Formula  Space group  System  Theory  VRH Poisson's ratio  v$_{L}$ (polycrystal) [km/s]  Polycrystalline transverse sound velocity [km/s]  Elastic-constant Debye temperature T$_{D}$ [K]
Rb3CrH6  Fm-3m  -  r2SCAN  0.247  3.688  2.137  273.5
CoNi  Pmma  under an applied pressure of 20 GPa  r2SCAN  0.340  6.842  3.373  525.8
Hf$_{4}$GaS$_{8}$  F$\bar{4}$3m  -  r2SCAN  0.275  3.695  2.058  244.8
CoAg  P2$_{1}$/m  -  r2SCAN  0.364  4.328  2.003  275.9